Formula & Symmetry & System & Method & Computed E_g [eV] \\
\hline
NiPdCo & C2/m & - & PBEsol+DMFT & 0.00 \\
Ag5F6 & C2/m & (010) surface plane, 9.7 Å thin film & HISS & 0.00 \\
PbBrI & Pnma & (100) surface plane, 8.7 Å thin film & GW (G₀W₀@r2SCAN) & 4.24 \\
Ga5FeTa & P4/mmm & - & PBEsol+DMFT & 0.00 \\
Sc3Se2S & Immm & (100) surface plane, 5.6 Å thin film & r2SCAN+SOC & 0.00 \\
HfNb4N5 & I4/m & - & HSE06 hybrid DFT & 0.00 \\
Ta4Ru & I4/m & (100) surface, 7.2 Å film & HSE12s & 0.00 \\
SnCu2S3 & Fdd2 & (010) surface plane, 11.4 Å thin film & HSE06 hybrid DFT & 0.97 \\